Simulation summary

Compound, Case, Theory, Remark, Result
the gas-phase dissociative electron attachment e⁻ + AlMe(iPr) → AlMe + iPr⁻, -, CCSD(T)//ωB97X-D3(BJ), not checked against measurements, thermodynamic threshold (T = 0 K) 1.63 eV
thorium at the Σ3 (111)[1-10] symmetric tilt grain boundary in fcc iridium, "Ir substitutional site, 2.2 Å off the boundary plane, 1 solute/0.77 nm²", DFT (r2SCAN), this method missed its lab check, impurity segregation energy with respect to the substitutional position in bulk Ir (negative = attractive) -0.21 eV